DFT results

| formula | space group | case | method | remark | boron-11 quadrupole coupling constant (QCC) [MHz] | asymmetry of the EFG tensor | spin density integrated over the atom's Voronoi cell [electrons] | Ns↑ − Ns↓ in the atom's PAW sphere [electrons] | p-orbital spin population in the atom's PAW sphere [electrons] |
|---|---|---|---|---|---|---|---|---|---|
| h-BN | P63/mmc | interstitial H next to interstitial H, at the measured lattice, charge -1, spin 1/2, about C2h symmetry, nucleus: B with 1 H at 1.41 Å and 3 N at 1.49 to 1.50 Å, 1.41 Å from the atom with the most spin, mean of 2 alike | DFT-HSE06 | this charge is never the stable one | 1.48 | 0.01 | 0.119 | 0.015 | 0.113 |